Crystal & Space group & System & Functional & Remark & Result \\
\hline
rhombohedral GaAlO3 & R-3, No. 148 & (10-11) surface, d_slab = 8.1 Å & LDA & - & conduction band minimum below the vacuum level 5.01 eV \\
orthorhombic RhPtO4 & Cmmm, No. 65 & (010) surface, d_slab = 6.4 Å & GGA-PBEsol & - & WF 6.62 eV \\
orthorhombic In2Ga2PAs3 & Pmm2, No. 25 & - & GGA-PBE & - & cell volume per atom 25.8 Å^3/atom \\
Mg4Cd4S4TeSe3 & Imm2 & - & r²SCAN+rVV10 & doubtful: it includes the strain energy of another functional's geometry & mixing enthalpy with respect to Pmm2 MgCdSSe and Pmm2 MgCdSTe 6.173 meV/atom \\
monoclinic HfWO4 & P21, No. 4 & - & GGA-PBEsol & - & formation energy per atom -2.65 eV per atom \\
rhombohedral ScInO3 & R3c, No. 161 & - & LDA & - & calculated lowest direct band-gap energy E_dir 2.972 eV \\
monoclinic NbW3Se3STe4 & Pm, No. 6 & - & PBE+D3(BJ) & - & density 8.959 g cm⁻³; ⟨dNN⟩ 2.578 Å; unit-cell parameter a 5.860 Å; lattice constant b 3.399 Å; cell parameter along the c axis 13.25 Å; angle between the a and c axes of the conventional cell 91.10 ° \\
Heusler TiCo2Sn & Fm-3m & neutral Sn-on-Ti antisite, 32-atom cell, from the pure elements & MACE-MPA-0 (machine-learned potential) & - & formation energy E_f 2.33 eV \\
tetragonal GeSiO4 & I41md, No. 109 & (110) surface, d_slab = 6.5 Å & HSE06@PBE & - & IP 9.87 eV \\
Bi4SSe5 & - & ultrathin sheet & PBE0@PBE & doubtful & conduction band minimum below the vacuum level 4.52 eV \\
Mo4SeS3Te4 & - & W_Mo (next to 2 S, 1 Se and 3 Te) in a sheet, on 1 of 16 sublattice sites & LDA & doubtful & IP 5.93 eV \\
monoclinic Sb4Se3Te3 & Pm, No. 6 & ultrathin sheet, 2-layer stack & r²SCAN+D4 & doubtful & IP 4.59 eV \\